- reaction of [Cu(H2O)6]²⁺ with C7H5O2⁻ in water to give [Cu(C7H5O2)(H2O)5]⁺ and H2O, ligand, in any protonation state: benzoate: ωB97M-V/SMD//B3LYP-D4 with no outer waters (remark: this method missed its lab check; the method's mean absolute error on like measurements is 8.1 log units) log10 of the binding constant at 25 °C 9.1, standard Gibbs energy of reaction at 25 °C -51.7 kJ/mol
- aqueous-phase ligand substitution step [Zn(H2O)6]²⁺ + NH3 ⇄ [Zn(NH3)(H2O)5]²⁺ + H2O: r2SCAN-D4/SMD//B3LYP-D4 with no outer waters (remark: the same calculation in ωB97M-V/SMD missed its lab check; the method's mean absolute error on like measurements is 8.8 log units) log10 of the binding constant at 25 °C 5.4
- reaction of [Zn(H2O)6]²⁺ with C2H2N3⁻ in water to give [Zn(C2H2N3)(H2O)5]⁺ and H2O, ligand, in any protonation state: 1,2,3-triazole: PBE0-D3(BJ)/SMD//B3LYP-D4 with no outer waters (remark: the same calculation in ωB97M-V/SMD missed its lab check; the method's mean absolute error on like measurements is 8.8 log units) log10 of the binding constant at 25 °C 9.8
- aqueous equilibrium [SnCl3]⁻ + Cl⁻ ⇌ [SnCl4]²⁻: PBE0-D3(BJ)/SMD//B3LYP-D4 with 12 explicit outer waters (remark: the same calculation in ωB97M-V/SMD missed its lab check; the method's mean absolute error on like measurements is 2.2 log units; a species may have a lower form) log10 of the binding constant at 25 °C -2.7
- aqueous-phase ligand substitution step [Ni(C3H4N2)(H2O)5]²⁺ + C3H4N2 ⇄ [Ni(C3H4N2)2(H2O)4]²⁺ + H2O, ligand, in any protonation state: pyrazole: LC-ωPBE-D3(BJ)/SMD//B3LYP-D4 with no outer waters (remark: the same calculation in ωB97M-V/SMD missed its lab check; the method's mean absolute error on like measurements is 8.8 log units) log10 of the binding constant at 25 °C 3.4
- reaction of [Ni(H2O)6]²⁺ with C7H5N2⁻ in water to give [Ni(C7H5N2)(H2O)5]⁺ and H2O, ligand, in any protonation state: benzimidazole: ωB97M-V/SMD//B3LYP-D4 with 12 explicit outer waters (remark: this method missed its lab check; the method's mean absolute error on like measurements is 1.8 log units) log10 of the binding constant at 25 °C 9.9, standard Gibbs energy of reaction at 25 °C -56.2 kJ/mol
- reaction [Cu(H2O)6]²⁺ + I⁻ ⇌ [CuI(H2O)4]⁺ + 2 H2O in aqueous solution: ωB97M-V/C-PCM//B3LYP-D4 with no outer waters (remark: the same calculation in ωB97M-V/SMD missed its lab check) log10 of the binding constant at 25 °C 5.0
- aqueous equilibrium [Co(SO4)(H2O)5] + SO4²⁻ ⇌ [Co(SO4)2(H2O)4]²⁻ + H2O, ligand, in any protonation state: sulfate: ωB97M-V/SMD//B3LYP-D4 with no outer waters (remark: this method missed its lab check; the method's mean absolute error on like measurements is 8.1 log units) log10 of the binding constant at 25 °C 6.9, standard Gibbs energy of reaction at 25 °C -39.3 kJ/mol
- the aqueous equilibrium [Ru(H2O)6]²⁺ + NO3⁻ ⇌ [Ru(NO3)(H2O)5]⁺ + H2O, ligand, in any protonation state: nitrate: ωB97M-V/SMD//B3LYP-D4 with 12 explicit outer waters plus a DLPNO-CCSD(T) correction found without them (remark: the same calculation in ωB97M-V/SMD missed its lab check; the method's mean absolute error on like measurements is 2.3 log units; a structure keeps a stray imaginary mode) log10 of the binding constant at 25 °C 4.1
- conversion of aqueous [Fe(C2H5NO2)(OH)(H2O)4]²⁺ to [Fe(C2H4NO2)2(H2O)2]⁺ with uptake of one C2H4NO2⁻ and loss of 3 H2O, ligand, in any protonation state: glycinate: PBE0-D3(BJ)/SMD//B3LYP-D4 with no outer waters (remark: the same calculation in ωB97M-V/SMD missed its lab check; the method's mean absolute error on like measurements is 8.8 log units) log10 of the binding constant at 25 °C 17.3
- aqueous-phase ligand substitution step [Ru(H2O)6]²⁺ + NH2OH ⇄ [Ru(NH2OH)(H2O)5]²⁺ + H2O, ligand, in any protonation state: hydroxylamine: ωB97M-V/SMD//B3LYP-D4 with 12 explicit outer waters (remark: this method missed its lab check; the method's mean absolute error on like measurements is 1.8 log units; a structure keeps a stray imaginary mode) log10 of the binding constant at 25 °C 9.4, standard Gibbs energy of reaction at 25 °C -53.8 kJ/mol
- binding of C3H3N2⁻ to [Au(H2O)2]⁺ in water to form [Au(C3H4N2)(OH)] and H2O, ligand, in any protonation state: imidazole: ωB97M-V/SMD//B3LYP-D4 with 12 explicit outer waters plus a DLPNO-CCSD(T) correction found without them (remark: the same calculation in ωB97M-V/SMD missed its lab check; the method's mean absolute error on like measurements is 2.3 log units) log10 of the binding constant at 25 °C 22.8
- [Fe(H2O)6]³⁺(aq) + C6H4O2²⁻(aq) ⇌ [Fe(C6H4O2)(H2O)4]⁺(aq) + 2 H2O, ligand, in any protonation state: catecholate: PBE0-D3(BJ)/SMD//B3LYP-D4 with no outer waters (remark: the same calculation in ωB97M-V/SMD missed its lab check; the method's mean absolute error on like measurements is 8.8 log units; a ligand is largely a radical, so the oxidation state is only formal) log10 of the binding constant at 25 °C 52.5
- aqueous complexation reaction [Ti(H2O)6]³⁺ + F⁻ = [TiF(H2O)5]²⁺ + H2O: LC-ωPBE-D3(BJ)/SMD//B3LYP-D4 with no outer waters (remark: the same calculation in ωB97M-V/SMD missed its lab check; the method's mean absolute error on like measurements is 8.8 log units) log10 of the binding constant at 25 °C 27.3
- the aqueous equilibrium [Cu(H2O)6]²⁺ + C5H7O2⁻ ⇌ [Cu(C5H7O2)(H2O)4]⁺ + 2 H2O, ligand, in any protonation state: acetylacetonate: ωB97M-V/SMD//B3LYP-D4 with no outer waters (remark: this method missed its lab check; the method's mean absolute error on like measurements is 8.1 log units) log10 of the binding constant at 25 °C 20.0, standard Gibbs energy of reaction at 25 °C -114.1 kJ/mol
- reaction [Cu(H2O)4]⁺ + C5H8NO2⁻ ⇌ [Cu(C5H8NO2)(H2O)] + 3 H2O in aqueous solution, ligand, in any protonation state: L-prolinate: ωB97M-V/SMD//B3LYP-D4 with 12 explicit outer waters (remark: this method missed its lab check; the method's mean absolute error on like measurements is 1.8 log units) log10 of the binding constant at 25 °C 5.4, standard Gibbs energy of reaction at 25 °C -30.7 kJ/mol